Calculated properties

formula, symmetry, system, method, remark, result
amorphous In-Ga-Zn oxide (In:Ga:Zn = 5:1:3), -, "Zn atom (bonded to 4 O at 1.96 to 2.08 Å), defect-free, quenched sample 5", r2SCAN, such values missed their lab check; a learned potential made the glass, C_Q (e²qQ/h) of ⁶⁷Zn -8.9 MHz; electric field gradient asymmetry parameter 0.46
SiO2 on Si(110), -, added Sb atom (bonded to 2 O at 1.94 to 1.95 Å and 1 Si at 2.62 Å; 1.7 Å into the amorphous SiO2 from the interface) at a Si dangling bond (backed by two O and one Si) with Sb in place of the Si (charge 0; 1.7 Å into the amorphous SiO2 from the interface) in a stack, PBEsol ΔSCF on HSE06 geometries, atoms' shifts narrowly missed their lab check; one small model of the interface, "difference of the Sb 3d binding energy from that of gaseous SbH3 (the solid's counted from the valence band maximum of Si, and the gas's from the vacuum level) -6.18 eV"
Ir(MeCp)(cod) adsorbed on Ir(111) precovered with 7.4 O per nm², -, "1.61 nm² cell, cod: 1,5-cyclooctadiene", rev-vdW-DF2, "this method missed its lab check on clean surfaces; includes a transfer of charge that depends on the cell, and is probably overstated; it binds differently on the clean surface", change in E_ads with respect to the pristine surface (positive = less strongly bound) 0.03 eV
rutile tin(IV) oxide, -, "zinc substituting for tin, charge 0, spin 1, about C2v symmetry, nucleus: O with 2 Sn at 2.03 Å and 1 Zn at 2.08 Å, 2.92 Å from the atom with the most spin, mean of 2 alike", HSE06, "a lower, rearranged state exists", p-orbital spin population in the atom's PAW sphere 0.026 electrons
WSi2, I4/mmm, "Sb on Si's site, rich limits set by the pure elements or spontaneous vacancies, ignoring other compounds", RPBE on r2SCAN geometries, not checked against measurements; may not be converged with the cell's size, heat of solution of bulk antimony at the W-rich limit 2.24 eV; heat of solution of bulk antimony at the Si-rich limit 2.70 eV
cobalt monosilicide, "P213, #198", "helium interstitial, alternative low-energy configuration, He coordinated to 1 Co and 3 Si, 1.51 Å from the closest Co site of the defect-free lattice", r2SCAN, -, smallest ħω of the three localized He modes in a rigid host lattice 46 meV; ħω_2 of He in the frozen host (ω_1 ≤ ω_2 ≤ ω_3) 89 meV; highest He vibrational frequency ħω in the rigid-lattice approximation 89 meV
adsorbate-free Cu(111), -, "C atom (in C10H14CuO4; bonded to H and 2 C, and to Cu of the surface) of the adsorbed product of the step Cu(acac)2 → Cu(acac)* + acac*, adsorption density 1.14 nm⁻²", r2SCAN ΔSCF on r2SCAN+rVV10 geometries, not checked against measurements; the product may have lower forms, "XPS chemical shift of C 1s vs. C bonded to 4 H in CH4(g) (adsorbate-free surface work function added) -2.13 eV; initial-state C 1s binding energy shift (vs. C bound to 4 H in gaseous CH4, work function of the adsorbate-free surface added) 1.58 eV; final-state (FS) term of the C 1s CLS (ref. C bound to 4 H in CH4 gas, adsorbate-free surface WF added) -3.71 eV"
"thermal ALD of NiAl on Al-terminated NiAl(100) from Ni(CO)4, then AlI3, then H2", -, "doses: 10 Pa for 2 s then 100 Pa for 10 s then 100 Pa for 10 s, with 5 s purges", a mean-field microkinetic model on RPBE//rev-vdW-DF2 (worse than guessing on published processes), "this model missed its lab check; growth from the precursor alone may be false; the model has no sink for the precursor's carbon, so any that stays limits growth; saturation is unsure, as dense layers rebuild the surface; no growth of NiAl, with solid C favoured; that may be false, as this functional puts deposition too far uphill", "net GPC (Al, 200 °C) 0.00 atoms/nm²; net GPC (Ni, 200 °C) 0.14 atoms/nm²"
a Si vacancy near the interface of Si4O5N2 on Si(001), -, "1.0 Å into the Si from interface 1, at a site bonded to 1 O + 3 Si, Fermi level at the VBM of Si, against Si", r2SCAN, one site in one model; its rebonding leaves an atom further out short of a bond; not checked against measurements, defect formation energy in charge state +2 3.06 eV
amorphous In-Ga-Zn-O (In:Ga:Zn = 4:1:1), -, "In atom (bonded to 6 O at 2.11 to 2.54 Å), defect-free quenched configuration #7", r2SCAN, "such values missed their lab check, which had only other elements; a learned potential made the glass", nuclear quadrupole interaction constant C_Q(¹¹⁵In) 177 MHz; electric field gradient asymmetry parameter 0.68
cristobalite-like germanium(IV) selenide, "I-42d, #122", "scandium substituting for germanium, atoms exchanged with reservoirs of the pure elements", rev-vdW-DF2 with HSE06 band edges, not checked against measurements, defect formation energy at mid-gap -2.37 eV; preferred defect charge q with the electron chemical potential at mid-gap -1 e
hexagonal La2O3, P-3m1, "Hf on La's site next to a vacancy of O, charge -2, spin 3/2, on the O site with 4 La at a mean 2.39 Å, about C3v symmetry, nucleus: Hf with 3 O at 2.02 Å, part of the defect, 3.41 Å from the atom with the most spin", DD-PBE0 on HSE06 geometries, the ground state is unsure, net unpaired spin inside the atomic Voronoi polyhedron 0.234 electrons
"amorphous SiO2 (OH/Si = 1/6, modeled as Si36O75H6)", -, "reaction Si-O + H2S → Si-SH + H-O of one molecule with one Si-O bond, at a representative 1.61 Å Si–O bond, attacked Si coordinated by 4 O, leaving O by 2 Si, Si–O–Si angle 156°, before adsorption of the molecule", r2SCAN+rVV10, the glass is a bond-switching model, q_Bader(attacked Si) 3.27 e; net Bader charge on the departing O -1.63 e
oxygen interstitial near the heterointerface of an amorphous HfO2 film on amorphous In3GaZn2O8, -, "4.3 Å into the amorphous In3GaZn2O8 from interface 2, bonded to 2 In + 2 Zn at charge +2, bonded to 3 In + 1 Zn at charge -2, Fermi level at the VBM of amorphous In3GaZn2O8, against O2 molecules", HSE06, one site in one model; includes a wider rearrangement of the stack; not converged with the cell's size; not checked against measurements, defect formation energy in charge state -1 2.98 eV; defect formation energy in charge state -2 3.85 eV
β-gallium sesquioxide, "C2/m, #12", "vacant oxygen site complexed with tin substituting for gallium, Ga site of CN 6 (mean Ga–O 2.00 Å) plus O site of CN 4 (mean O–Ga 2.01 Å), net spin 1 μB at charge +2, 0 μB at charge +1, metastable at charges +2 and +1", HSE06, "one charge is never the lowest (negative U); the pair isn't bound at some charges; the host also self-traps holes; such barriers missed their lab check, and real ones can be far lower", "classical thermal barrier for hole capture from the 1D configuration-coordinate model, starting charge state +1 0.31 eV; Marcus barrier for hole capture in charge state +1 0.32 eV"
amorphous In-Ga-Zn-O (In:Ga:Zn = 2:1:2), -, "In atom (with a share of the trapped electrons; neighbours O at 2.17, 2.21, 2.28, 2.29 and 2.33 Å; nearest metal In at 2.84 Å; 3.04 Å from the defect) at interstitial H (charge -1; as a hydroxyl; nearest metals Zn at 2.5 Å, In at 2.7 Å, In at 2.8 Å, In at 3.0 Å and Zn at 3.1 Å)", r2SCAN ΔSCF, "not checked against measurements; a learned potential made the glass; metals trap two of the electrons, and in HSE06 such forms are almost never as stable as charge +1; includes a lasting rearrangement of the glass; without the cell's charged background, about 0.2 eV higher per unit of positive charge", In 3d core-level binding energy shift relative to the In average in the defect-free film 0.05 eV
rearranged form of bare β-Si3N4(0001), -, "recoil ejection of Si from the surface, kick along the outward normal to the Si atom, which has 3 Si-N bonds to the surface and lies 0.66 Å below the highest atom, 1.50 nm² cell at 0 K, one trajectory after a recoil of 17.81 eV, the departing fragment being the kicked atoms with any ligands that hung on them, less any that have broken away", r2SCAN molecular dynamics, -, vertical rise of the escaping fragment at 4.96 fs 0.54 angstrom; vertical rise of the escaping fragment at 10.27 fs 1.07 angstrom; vertical rise of the escaping fragment at 14.92 fs 1.52 angstrom; vertical rise of the escaping fragment at 20.92 fs 2.05 angstrom; vertical rise of the escaping fragment at 27.77 fs 2.58 angstrom; vertical rise of the escaping fragment at 34.46 fs 3.01 angstrom
amorphous In-Ga-Zn-O (In:Ga:Zn = 1:3:6), -, "O atom (bonded to 4 Zn; 3.59 Å from the defect) at an O vacancy holding one H (charge +1; as H on metal; the missing O was bonded to 1 Ga and 3 Zn; nearest metals Zn at 1.7 Å, Zn at 2.1 Å, Ga at 2.7 Å, Zn at 2.7 Å and Ga at 3.5 Å)", LAK on r2SCAN geometries, such values missed their lab check; a learned potential made the glass, nuclear quadrupole coupling constant C_Q of ¹⁷O 2.01 MHz
amorphous In-Ga-Zn-O (In:Ga:Zn = 10:1:1), -, "O atom (bonded to 3 In and 1 Ga; 3.99 Å from the defect) at an O vacancy with one H 2.1 Å away (charge -1; as H on metal; the missing O was bonded to 3 In and 1 Zn; the metals nearest to the vacant site are In at 1.6 Å, In at 1.8 Å, Zn at 2.4 Å, In at 2.8 Å and In at 3.5 Å)", r2SCAN, "such values missed their lab check; a learned potential made the glass; it may ionize in a larger cell; metals trap two of the electrons, and in HSE06 such forms are almost never as stable as charge +1", nuclear quadrupole coupling constant C_Q of ¹⁷O -2.53 MHz; electric field gradient asymmetry parameter 0.74
"4-atom Cu cluster on the bare, p(2×2)-reconstructed Si(100) surface with buckled dimers", -, "most stable configuration found, no reaction with the surface", PBEsol, the same calculation in r2SCAN+rVV10 missed its lab check; may include a change of the surface itself; an atom lies within the surface; includes the cost of raising sunken adatoms to the surface; the intact adatom is only metastable, "binding energy per atom relative to isolated adatoms (positive = bound) -0.23 eV; binding energy of one atom to the rest of the adsorbed cluster, relative to an isolated adatom (positive if bound) -0.17 eV"
4H-carborundum, -, "vacant carbon site complexed with sulfur substituting for carbon, 4H polytype, 0 charge state, C1 symmetry", PBEsol at r2SCAN's lattice, the structure may be metastable in r2SCAN, average distance between the defect S atom and 3 neighboring Si atoms 2.173 angstrom
amorphous In-Zn oxide (In:Zn = 2:1), -, "In atom (bonded to 6 O at 2.14 to 2.26 Å), defect-free, quenched sample 4", r2SCAN, "such values missed their lab check, which had only other elements; a learned potential made the glass", nuclear quadrupole interaction constant C_Q(¹¹⁵In) 114 MHz; electric field gradient asymmetry parameter 0.86
PH3/m-WO3(001) (clean surface), -, "molecular adsorbate, areal density 0.92 nm⁻²", r2SCAN+rVV10, -, "Bader charge on the adsorbate (net, positive for electron loss) 0.17 e; vacuum level shift upon adsorption -0.63 eV"
polar orthorhombic (Pca21) Hf0.25Zr0.75O2 with Al on 12.5% of the cation sites and compensating vacancies on 3.12% of the O sites, -, "stress-free, one quasi-random Zr21Hf7Al4O62 cell", r2SCAN+rVV10, not checked against measurements; a more distorted form of the stress-free polar phase is lower, a lattice parameter 5.234 angstrom; cell length b 5.015 angstrom; unit-cell dimension along the c axis 5.063 angstrom
amorphous Al2O3 film on amorphous InGaZnO4, -, In atom (bonded to 4 O at 2.03 to 2.17 Å; 3.7 Å from the defect's centre; 0.5 Å into the amorphous InGaZnO4 from the interface) at an O vacancy with added N (charge +5; 3.5 Å into the amorphous InGaZnO4 from the interface) in a stack, HSE06 ΔSCF, atoms' shifts narrowly missed their lab check; one small model of the interface; includes a wider rearrangement of the stack; an unsure alignment; atoms move off their sites; the defect has rebonded away from its first site, E_B − ⟨E_B⟩ for In 3d (average taken inside the amorphous InGaZnO4 without the defect) 1.75 eV
amorphous oxide of Ga and Zn in the atomic ratio 2:1, -, "Zn atom (bonded to 4 O; 2.69 Å from the defect) at an O vacancy holding two H (charge +2; as one H on metal and a hydroxyl; the missing O was bonded to 2 Ga and 2 Zn; nearest metals Ga at 1.9 Å, Zn at 1.9 Å, Ga at 2.4 Å, Zn at 2.5 Å and Zn at 3.3 Å)", r2SCAN, such values missed their lab check; a learned potential made the glass, C_Q (e²qQ/h) of ⁶⁷Zn 14.2 MHz; electric field gradient asymmetry parameter 0.49
V_O + 2H defect close to the Al2O3/GaN(0001) interface, -, "2.7 Å deep in a-Al2O3 on Ga-face GaN (0001), interface 1", HSE06, one site in one model; this method missed its lab check, "isotropic H-1 hyperfine coupling constant of the atom with the largest spin density, charge state +1 809.7 MHz"
"anatase-phase TiO2(101) after fluorination, with 5.2 nm⁻² terminal F and 5.2 nm⁻² bridging F", -, "etch step *TiF + *O + HF(g) + H2O(g) → *TiF-F + *O-H + H2O(g), where F is shared with Ti (HF splitting its H-F bond over TiF and O, with H2O as the proton's relay), at a site with one Ti that starts bonded to O at 1.86, O at 1.93, O at 1.93, O at 1.96, O at 2.00 and F at 1.98 Å, 1.16 nm² cell", RPBE//r2SCAN+rVV10, not checked against measurements; the product is barely a minimum, adsorbed product complex energy with respect to the isolated reactants 1.03 eV; desorption energy of the gas-phase product 0.26 eV
a shorted capacitor of polar (Pca21) Hf0.5Zr0.5O2 (111) between Pt(111) electrodes, -, "6 cation planes thick, ordered alloy, fcc Pt strained to fit the film, abrupt single-domain model, polarization counted from cubic fluorite, with 1/2 O removed for each outermost cation at its top interface, polarized toward the top interface", LDA on r2SCAN+rVV10 geometries, not checked against measurements; an electrode reconstructed; an electrode reconstructed in the reference capacitor, top-interface n-type SBH change from its stoichiometric value -0.22 eV
α-cristobalite SiO2(101) with 4.9 single silanols per nm², -, "band of the rock of OH2 bonded to La (mixed with the wag of OH2 bonded to La; one mode per cell) at the reacting site after the step La-O-H* + Hf(NMe2)4 → La-O-Hf(NMe2)3* + HNMe2 (earlier: LaCp3 binds at O-H and loses Cp as CpH, then H2O replaces the grafted group's Cp with OH, releasing CpH (twice)), 1.6 nm² cell", PBEsol, "such values missed their lab check in r2SCAN+rVV10; another conformer than in r2SCAN+rVV10; other bonds also changed, which the equation doesn't show; the product may have lower forms", ω_harm 884 cm^-1
Hf(HCl)CpNCl adsorbed on Hf/N-terminated HfN(100), -, -, RPBE//rev-vdW-DF2, "the same calculation in rev-vdW-DF2 missed its lab check; some starts fell apart, so it may be short-lived", "ΔE_form, energy zero set by solid Hf and CH4, HCl, NH3 and H2 gases 3.85 eV"
amorphous oxide of Ga and Zn in the atomic ratio 1:5, -, "O atom (bonded to 1 Ga and 3 Zn; 3.00 Å from the defect) at an O vacancy (charge 0; the missing O was bonded to 2 Ga and 1 Zn; nearest metals Ga at 1.3 Å, Ga at 1.5 Å, Zn at 2.6 Å, Zn at 3.1 Å and Zn at 3.1 Å)", LAK on r2SCAN geometries, such values missed their lab check; a learned potential made the glass, nuclear quadrupole coupling constant C_Q of ¹⁷O 1.29 MHz